First-principles data

GGA-PBEsol gives Mg-substituted rutile TiO2 (8-f.u. supercell, 1 Mg_Ti, 1 oxygen vacancy) (most energetically favorable configuration examined, (110) film epitaxially constrained to the SnO2 lattice, symmetry P1) (remark: not checked against measurements; for one orientation of the dopants; the film keeps a shear from its dopants' order) a strain imposed on the film's plane through the basal lattice constant (positive if tensile) of 3.46 % and a strain imposed on the film's plane through lattice constant c (positive if tensile) of 8.01 %.
LDA predicts that Al-substituted rutile TiO2 (8-f.u. supercell, 2 Al_Ti, 1 oxygen vacancy) (most energetically favorable configuration examined, (101) film epitaxially constrained to the SnO2 lattice, symmetry P1) (remark: not checked against measurements; the film keeps a shear from its dopants' order) has a strain imposed on the film's plane through the basal lattice constant (positive if tensile) of 4.90 % and a strain imposed on the film's plane through lattice constant c (positive if tensile) of 9.05 %.